First-principles data

* YRh2Pd3 (space group Cmmm): DFT-r2SCAN elastic modulus c11 262 GPa, elastic modulus c12 134 GPa, elastic modulus c13 120 GPa, elastic modulus c22 259 GPa, elastic modulus c23 98.6 GPa, elastic modulus c33 312 GPa
* CrRuP2 (space group Cmc21): DFT-r2SCAN net spin moment 0.00 Bohr magnetons per atom
* Li2CaThCl8 (space group P-1): r2SCAN+rVV10 mean atomic volume 26.9 Å³ per atom
* Na3AlV2O8 (space group P-3m1): r2SCAN shifted to the HSE06 gap ordinary refractive index at 589 nm 1.90, refractive index n in the crystallographic c direction at λ = 589 nm 2.01
* Na2HgPdF6 (space group P1): DFT-r2SCAN mean atomic volume 14.5 Å³ per atom
* Ca3CrN3 (space group P63/m): DFT-r2SCAN modulus of rigidity 45.7 GPa, E-modulus 114 GPa, ν 0.25, density 3.12 g/cm3, bulk modulus B 75.2 GPa, universal anisotropy 0.05
* CsLiSnAs2 (space group C2/m): r2SCAN+rVV10 heat of formation -0.56 eV per atom
* Ba5Sr2Ag (space group Pbam): DFT-r2SCAN number of interstitial electrons per formula unit 0.10
* ThSe2Br2 (space group C2/m): r2SCAN+rVV10 modulus of rigidity 9.4 GPa, E-modulus 24.0 GPa, ν 0.28, density 5.66 g/cm3, bulk modulus B 16.1 GPa, universal anisotropy 1.5
* TiRhGe (space group Pnma): DFT-r2SCAN bulk resistivity times mean free path along the axis where the product is largest 22.5 ×10⁻¹⁶ Ω m²
* LuCu5 (space group F-43m): DFT-r2SCAN bulk modulus K 129 GPa
* Ta6Ru5Pd (space group Immm): DFT-r2SCAN calculated band gap including spin-orbit coupling 0.00 eV
* rubidium bisulfate (space group P21/c): DFT-r2SCAN mean Bader atomic volume of rubidium 26.4 Å^3, mean Bader atomic volume of hydrogen 1.4 Å^3, mean Bader atomic volume of sulfur 3.7 Å^3, mean Bader atomic volume of oxygen 17.6 Å^3
* K2CaAtO6 (space group Fm-3m): DFT-r2SCAN heat of formation -1.35 eV per atom
* Ba2BiGa11O20 (space group Cm): DFT-r2SCAN elastic modulus c44 64.4 GPa, elastic modulus c55 52.5 GPa, elastic modulus c66 38.8 GPa, elastic modulus c15 9.8 GPa, elastic modulus c25 11.9 GPa, elastic modulus c35 0.1 GPa
* Y2Rh5CuB2 (space group P4/mbm): DFT-r2SCAN reflectivity at 450 nm 48 %, reflectivity at 550 nm 53 %, reflectivity at 633 nm 58 %, reflectivity at 650 nm 58 %